{"compound": "HfO2", "space_group": "Pca21", "system": "Y on Hf's site next to interstitial H, charge -2, C1 symmetry, local vibrational mode: the highest of 3", "method": "PBEsol at r2SCAN's lattice", "harmonic wavenumber (96-site cell, one k-point) [cm-1]": 1450}
{"compound": "SiO2(101) (α-cristobalite, 4.9 NH2/nm²)", "system": "band of the rock of NH2 bonded to Si (mixed with the motion of the slab's own bonds; 7 modes per cell) at the reacting site before the step N-H* + HfCl4 → N-HfCl3* + HCl, 1.6 nm² cell", "method": "r2SCAN+rVV10", "remark": "such values missed their lab check in r2SCAN+rVV10; one of several forms of this termination", "harmonic wavenumber (intensity-weighted mean) [cm-1]": 918, "harmonic wavenumber with D in place of H [cm-1]": 768}
{"compound": "clean Si(001)-(2×1) surface", "system": "band of the bend of SiH bonded to three Si (2 modes per cell) at the reacting site after the step SiH3Cl(g) → SiH2Cl* + H* (at neighbouring atoms of two dimers in one row (bare Si and bare Ge)), 2.4 nm² cell", "method": "r2SCAN+rVV10", "remark": "the product may have lower forms", "harmonic wavenumber (intensity-weighted mean) [cm-1]": 624, "harmonic wavenumber with D in place of H [cm-1]": 458}
{"compound": "2H-WSe2", "system": "Cl-H pair (Cl_Se–H_i), 2H polytype, at the measured lattice, charge -1, Cs symmetry, local vibrational mode: the highest of 3", "method": "PBEsol", "harmonic wavenumber [cm-1]": 1394}
{"compound": "(2×2)-O/Ru(0001), 0.25 ML in hcp hollow sites", "system": "band of the symmetric Ru-F stretch of F bonded to two Ru (one mode per cell) at the reacting site after the step WF6 → WF5* + F*, 1.0 nm² cell", "method": "rev-vdW-DF2", "remark": "such values missed their lab check in r2SCAN+rVV10; the product may have lower forms", "harmonic wavenumber [cm-1]": 402}
{"compound": "ZB InP", "system": "C-C pair (C_P–C_P), charge +2, Cs symmetry, local vibrational mode: the 4th highest of 5, in a phonon gap", "method": "r²SCAN", "remark": "its lab check passed, but had no case like this", "harmonic wavenumber [cm-1]": 213, "harmonic wavenumber (¹³C in place of ¹²C at both of the defect's C) [cm-1]": 206}
{"compound": "β-phase Si3N4 (0001) surface with areal densities of 6.0 NH2/nm² and 6.0 NH/nm²", "system": "band of the scissor of NH2 bonded to Hf and Si (one mode per cell) at the reacting site after the step N-Hf(NH2)(NEtMe)2* + NH3 → N-Hf(NH2)2(NEtMe)* + HNEtMe (earlier: Hf(NEtMe)4 binds at N-H and loses NEtMe as HNEtMe, then NH3 replaces the grafted group's NEtMe with NH2, releasing HNEtMe), 1.5 nm² cell", "method": "PBEsol", "remark": "such values missed their lab check in r2SCAN+rVV10; the product may have lower forms", "harmonic wavenumber [cm-1]": 1510}
{"compound": "α-Al2O3", "space_group": "R-3c, #167", "system": "C-C pair (C_Al–C_Al), charge +4, Ci symmetry, local vibrational mode: the 2nd highest of 6, shared by the defect's C and C", "method": "HSE06 at r2SCAN's lattice", "remark": "its lab check passed, but had no case like this", "harmonic wavenumber [cm-1]": 1548}
{"compound": "hydroxylated anatase TiO2(001), with 4.7 terminal OH per nm²", "system": "band of the torsion of OH bonded to Ti (the lower in wavenumber of 2 such; 2 modes per cell), 1.3 nm² cell", "method": "PBEsol", "remark": "such values missed their lab check in r2SCAN+rVV10; the real surface's full reconstruction is left out", "harmonic wavenumber (intensity-weighted mean) [cm-1]": 647}
{"compound": "bare Ir(111)", "system": "band of the Ru-O stretch of O bonded to Ru (one mode per cell) at the reacting site after the step RuO4 → RuO3* + O*, 1.0 nm² cell", "method": "r2SCAN+rVV10", "remark": "such values missed their lab check in r2SCAN+rVV10; the product may have lower forms", "harmonic wavenumber [cm-1]": 967}
{"compound": "cubic diamond (C)", "system": "B-Mg pair (B_C–Mg_C), charge 0, Cs but nearly C3v symmetry, local vibrational mode: the 2nd highest of 2", "method": "HSE06 at r2SCAN's lattice", "harmonic wavenumber [cm-1]": 1392}
{"compound": "zinc blende CdTe", "space_group": "F-43m, #216", "system": "Ag-Na pair (Ag_Cd–Na_Cd), charge 0, Cs symmetry, local vibrational mode: the 2nd highest of 4 found about its light atoms, mostly of atoms other than the defect's Na", "method": "RPBE at r2SCAN's lattice", "remark": "may lie within the host's longitudinal optical band", "harmonic wavenumber (64-site cell, one k-point) [cm-1]": 165}
{"compound": "hexagonal La2O3", "space_group": "P-3m1, #164", "system": "F-Si pair (F_O–Si_La), charge +2, at a 6-fold site of O, Cs symmetry, local vibrational mode: the highest of 4", "method": "RPBE at r2SCAN's lattice", "remark": "its lab check passed, but had no case like this", "harmonic wavenumber (70-site cell, one k-point) [cm-1]": 834}
{"compound": "adsorbate-free Mo(110)", "system": "band of the antisymmetric Mo-N stretch of N bonded to C and three Mo (the higher in wavenumber of 2 such; one mode per cell) at the reacting site after the step NMe2* → NMe* + CH3* (earlier: NMe2 is adsorbed alone), 1.1 nm² cell", "method": "PBEsol", "remark": "such values missed their lab check in r2SCAN+rVV10; the product may have lower forms", "harmonic wavenumber [cm-1]": 398}
{"compound": "InGaZnO4 (amorphous, surface OH: 6.9 nm⁻²)", "system": "gain peak (mostly the bend of OH bonded to Ga and In) in the infrared difference spectrum (after less before, reacting groups only, field normal to the surface, 20 cm-1 line width) of the step O-AlCl2* + H2O → O-AlCl(OH)* + HCl (earlier: AlCl3 monomer binds at O-H and loses Cl as HCl), 1.2 nm² cell", "method": "r2SCAN+rVV10", "remark": "such values missed their lab check in r2SCAN+rVV10; one small patch, and a learned potential made the glass; noisy force constants; the product may have lower forms", "harmonic wavenumber [cm-1]": 1118}
{"compound": "2×1-reconstructed (100) face of germanium with each row consisting of identically oriented OH–Ge–Ge–H dimers", "system": "band of the O-H stretch of weakly hydrogen-bonded OH bonded to Ge and Hf (one mode per cell) at the reacting site after the step O-H* + HfCl4 → O-HfCl3* + HCl, 1.3 nm² cell", "method": "rev-vdW-DF2", "remark": "the product may have lower forms", "harmonic wavenumber [cm-1]": 3501}
{"compound": "4H-SiC", "space_group": "P63mc", "system": "C on Si's site next to vanadium (V, which isn't a vacancy) on Si's site, 4H polytype, charge +1, Cs symmetry, local vibrational mode: the highest of 6 found about its light atoms, mostly of atoms other than the defect's C, in a phonon gap", "method": "PBEsol at r2SCAN's lattice", "remark": "its lab check passed, but had no case like this; the defect has a further local mode, which wasn't calculated", "harmonic wavenumber [cm-1]": 697}
{"compound": "C-type Y2O3", "system": "Al-vacancy pair (Al_Y–Va_O), charge +1, C1 symmetry, local vibrational mode: the only one, mainly a stretch of O-Al", "method": "r²SCAN", "remark": "its lab check passed, but had no case like this; may lie within the host's longitudinal optical band", "harmonic wavenumber [cm-1]": 646, "harmonic wavenumber (¹⁸O in place of ¹⁶O at an O 1.83 Å from the defect's Al) [cm-1]": 638}
{"compound": "adsorbate-free Al(111)", "system": "gain peak (mostly the C-O stretch of CO bonded to Mo; the higher in wavenumber of 2 such) in the infrared difference spectrum (after less before, reacting groups only, field normal to the surface, 20 cm-1 line width) of the step Mo(CO)6 → Mo(CO)5* + CO*, 1.1 nm² cell", "method": "r2SCAN+rVV10", "remark": "such values missed their lab check in r2SCAN+rVV10; the product may have lower forms", "harmonic wavenumber [cm-1]": 2104}
{"compound": "GaSb-I", "system": "Si on the Sb site, charge -1, Td symmetry, local vibrational mode: the only one, 3-fold degenerate", "method": "HSE06 at r2SCAN's lattice", "harmonic wavenumber (64-site cell, one k-point) [cm-1]": 364}